According to PBE0-D3(BJ)//ωB97X-D3(BJ), the gas-phase electron-impact dissociative ionization e + ZrF3(NH2) → ZrF2(NH2)⁺ + F + 2e (remark: not checked against measurements) has a reaction threshold energy from thermochemistry at 0 K of 13.58 eV. According to r2SCAN-D4//ωB97X-D3(BJ), the gas-phase dissociative electron attachment e⁻ + CuF(vtms) → CuF⁻ + SiMe3(vinyl) (vtms: vinyltrimethylsilane) (remark: not checked against measurements) has a reaction threshold energy from thermochemistry at 0 K of 0.92 eV. At the B2GP-PLYP-D3(BJ)//ωB97X-D3(BJ) level, O⁻ production by DEA to gas-phase VO(OH) with V(OH) as the neutral fragment (remark: not checked against measurements) shows a reaction threshold energy from thermochemistry at 0 K of 5.28 eV. According to B2GP-PLYP-D3(BJ)//ωB97X-D3(BJ), I⁻ production by DEA to gas-phase TaCl3I with TaCl3 as the neutral fragment (remark: not checked against measurements; a ground state's spin is unsure) has a reaction threshold energy from thermochemistry at 0 K of 0.18 eV. According to CCSD(T)//ωB97X-D3(BJ), the ionizing collision of an electron with a free ZrHF3 molecule producing ZrHF2 + F⁺ + 2e (remark: not checked against measurements) has a reaction threshold energy from thermochemistry at 0 K of 24.20 eV. According to PBE0-D3(BJ)//ωB97X-D3(BJ), the ionizing electron–Co(SiH3)(CO)2 collision in the gas phase that yields the Co(CO)2 cation, a neutral SiH3 fragment and 2 free electrons (remark: not checked against measurements; a ground state's spin is unsure) has a reaction threshold energy from thermochemistry at 0 K of 8.78 eV. According to CCSD(T)//ωB97X-D3(BJ), the ionizing collision of an electron with a free RhHCl2 molecule producing RhCl2 + H⁺ + 2e (remark: not checked against measurements; a ground state's spin is unsure) has a reaction threshold energy from thermochemistry at 0 K of 15.98 eV. At the r2SCAN-D4//ωB97X-D3(BJ) level, the gas-phase dissociative ionization e⁻ + ZnF(acac) → ZnF + acac⁺ (rearranged) + 2 e⁻ (acac: acetylacetonato) (remark: not checked against measurements) shows a reaction threshold energy from thermochemistry at 0 K of 12.42 eV. At the B2GP-PLYP-D3(BJ)//ωB97X-D3(BJ) level, the gas-phase dissociative ionization e⁻ + n-C3F7OCF=CF2 → CF2OCFCF2⁺ + C2F5 + 2 e⁻ (parent molecule: perfluoro(propyl vinyl ether)) (remark: this method's mean absolute error is over its lab check's limit) shows a reaction threshold energy from thermochemistry at 0 K of 11.77 eV. At the PBE0-D3(BJ)//ωB97X-D3(BJ) level, the I⁻ + CBrI⁺ ion-pair channel of gas-phase CBrI2 under electron impact (remark: not checked against measurements) shows a reaction threshold energy from thermochemistry at 0 K of 7.35 eV. According to r2SCAN-D4//ωB97X-D3(BJ), the ionizing electron–HfF4(PH3) collision in the gas phase that yields the HfF4 cation, a neutral PH3 fragment and 2 free electrons (remark: not checked against measurements) has a reaction threshold energy from thermochemistry at 0 K of 14.13 eV. According to CCSD(T)//ωB97X-D3(BJ), the gas-phase ion-pair formation e⁻ + SeH(iPr) → SeH⁻ + iPr⁺ + e⁻ (remark: not checked against measurements) has a reaction threshold energy from thermochemistry at 0 K of 7.88 eV. According to PBE0-D3(BJ)//ωB97X-D3(BJ), the gas-phase dissociative ionization e⁻ + GaH(NMe2)2 → GaH(NMe2) + NMe2⁺ + 2 e⁻ (remark: not checked against measurements; a ground state's spin is unsure; the ion is taken intact, though it has a lower isomer) has a reaction threshold energy from thermochemistry at 0 K of 11.73 eV. According to ωB97M-V//ωB97X-D3(BJ), the I⁻ + GaO⁺ ion-pair channel of gas-phase GaOI under electron impact (remark: not checked against measurements; unsure, as CCSD(T) disagrees) has a reaction threshold energy from thermochemistry at 0 K of 9.25 eV. According to r2SCAN-D4//ωB97X-D3(BJ), the gas-phase dissociative ionization e⁻ + TaMe → Ta⁺ + CH3 + 2 e⁻ (remark: not checked against measurements; an atom's spin-orbit lowering may be too small) has a reaction threshold energy from thermochemistry at 0 K of 9.74 eV. According to B2GP-PLYP-D3(BJ)//ωB97X-D3(BJ), the ionizing collision of an electron with a free FCN molecule producing CN + F⁺ + 2e (parent molecule: cyanogen fluoride) (remark: this method's mean absolute error is over its lab check's limit) has a reaction threshold energy from thermochemistry at 0 K of 22.72 eV.